{"formula": "CdPdSeO6", "sg": "P-31c", "xc": "r2SCAN+rVV10", "calculated E_gap [eV]": 2.00}
{"formula": "lanthanum plutonium oxide LaPu2O6", "sg": "P-3m1", "xc": "r²SCAN", "calculated E_gap [eV]": 0.00}
{"formula": "InSiS3", "sg": "P-31m", "xc": "r²SCAN", "calculated E_gap [eV]": 1.76}
{"formula": "Sb2C4O5F12", "sg": "C2/c", "xc": "G0W0 with spin-orbit coupling", "calculated E_gap [eV]": 8.45}
{"formula": "BaSrCeHfO6", "sg": "P-1", "xc": "HSE06", "calculated E_gap [eV]": 4.24}
{"formula": "Ca4Bi2O", "sg": "I4/mmm", "xc": "HSE06 with spin-orbit coupling", "calculated E_gap [eV]": 0.86}
{"formula": "LaO(NO3)", "sg": "Pmmn", "xc": "G0W0 with spin-orbit coupling", "calculated E_gap [eV]": 5.45}
{"formula": "sulvanite Cu3NbTe4", "sg": "P-43m", "xc": "an optimally tuned hybrid with spin-orbit coupling", "calculated E_gap [eV]": 1.51}
{"formula": "palladium tin sulfide PdSnS", "sg": "P2_13", "xc": "HSE06", "calculated E_gap [eV]": 0.35}
{"formula": "Ru-Ir compound Ru4Ir5", "sg": "I4/mmm", "xc": "r²SCAN", "calculated E_gap [eV]": 0.00}
{"formula": "KMgAs", "sg": "P4/nmm", "xc": "r2SCAN+rVV10", "calculated E_gap [eV]": 1.81}
{"formula": "rock-salt MgS", "sg": "Fm-3m", "xc": "r²SCAN", "calculated E_gap [eV]": 3.46}
{"formula": "ZnTa2N4", "sg": "Fd-3m", "xc": "HSE06", "calculated E_gap [eV]": 1.16}
{"formula": "In2TeS2", "sg": "I4_1md", "xc": "HSE06", "calculated E_gap [eV]": 2.51}
{"formula": "Y-Cu compound YCu", "sg": "Cmcm", "xc": "r²SCAN", "calculated E_gap [eV]": 0.00, "experiment": "YCu (B2 (CsCl type), Pm-3m): band gap 0 eV (a metal, no gap)"}
{"formula": "RbLiCl2", "sg": "Cmcm", "xc": "HSE06", "calculated E_gap [eV]": 6.61}